First-principles data

At the RPBE on r²SCAN geometries level, Nb on V's site in VN in P-6m2 (rich limits set by the pure elements or spontaneous vacancies, ignoring other compounds) (remark: not checked against measurements) shows a solution energy (V-rich, Nb from bulk Nb) of 0.56 eV and a solution energy (N-rich, Nb from bulk Nb) of -1.39 eV. At the r2SCAN meta-GGA level, He trapped at a vacancy of Zr in ZrSi2 in Cmcm, orthorhombic (He next to 10 Si, including the vacancy's formation, He taken from He gas, removed Zr referred to the pure element) (remark: not checked against measurements) shows a solution energy (without zero-point energy) of 4.45 eV and a solution energy (with zero-point energy) of 4.54 eV. According to RPBE on r²SCAN geometries, substitutional copper on the platinum site in PtAl2 in Fm-3m, cubic (remark: not checked against measurements) has a solution energy (against bulk Cu and bulk Pt) of 2.09 eV. According to PBEsol on r²SCAN geometries, substitutional potassium on the tungsten site in W2N in I41/amd, tetragonal (remark: not checked against measurements; the host's order may not be its lowest) has a solution energy (against bulk K and bulk W) of 2.95 eV. At the RPBE on r²SCAN geometries level, substitutional zinc on the molybdenum site in MoP in P-6m2, hexagonal (rich limits set by the pure elements or spontaneous vacancies, ignoring other compounds) (remark: not checked against measurements) shows a solution energy (Mo-rich, Zn from bulk Zn) of 2.73 eV and a solution energy (P-rich, Zn from bulk Zn) of 1.48 eV. At the r2SCAN meta-GGA level, substitutional chromium on the niobium site in Nb4N3 in I4/mmm, tetragonal (the lowest of the inequivalent sites) (remark: not checked against measurements) shows a solution energy (against bulk Cr and bulk Nb) of 1.20 eV. According to PBEsol on r²SCAN geometries, an extra Ge atom in organosilicate glass (SiCOH) with one methyl group to three Si (charge +2, Fermi level at mid-gap, mean over cells' lowest sites) (remark: not checked against measurements; the glass is a bond-switching model) has a solution energy (against bulk Ge) of 4.10 eV and a solution energy (against a free Ge atom) of -0.05 eV. According to RPBE on r²SCAN geometries, substitutional gold on the nitrogen site in TaN in P-62m, hexagonal (remark: not checked against measurements; may not be converged with the cell's size) has a solution energy (against bulk Au and N2) of 8.61 eV. At the r2SCAN meta-GGA level, Al interstitial in a-Hf2Si2O5N2 (charge +3, Fermi level at mid-gap, mean over cells' lowest sites) (remark: not checked against measurements; a learned potential made the glass) shows a solution energy (against bulk Al) of -1.96 eV and a solution energy (against a free Al atom) of -5.55 eV. According to PBEsol on r²SCAN geometries, an isolated Ir atom dissolved in compacted a-SiO2 (charge +1, Fermi level at mid-gap, mean over cells' lowest sites) (remark: not checked against measurements; the glass is a bond-switching model) has a solution energy (against bulk Ir) of 6.05 eV and a solution energy (against a free Ir atom) of -2.32 eV. At the PBEsol on r²SCAN geometries level, interstitial Hf in Ta4N5 in I4/m (remark: not checked against measurements; it pushes an atom of Ta off its site) shows a solution energy (against bulk Hf) of -1.00 eV. At the r2SCAN meta-GGA level, interstitial V in CoSi2 in Fm-3m (remark: not checked against measurements) shows a solution energy (against bulk V) of -0.94 eV.